Simulation summary

Task: estimate the vdW-DF result for a neutral La vacancy in LaYSc2O6 in Pmn21 (40-atom cell, from the pure elements) (remark: doubtful: it includes the strain energy of another functional's geometry).
Answer: ΔE_f 12.28 eV

Task: estimate the PBEsol result for a neutral Ar interstitial in HgCrF6 in R-3 (32-atom cell, from the pure elements).
Answer: ΔE_f 1.59 eV

Q: What does PBEsol give for a neutral Sr vacancy in SrTe2 in Pnma (24-atom cell, Sr-rich)?
A: The ΔE_f is 4.80 eV.

Task: estimate the r2SCAN result for a neutral vacancy on the Ni sublattice (VNi) in rhombohedral Rh2NiAl4 in R-3m (28 atoms per supercell, pure elements as reference).
Answer: ΔE_f 1.55 eV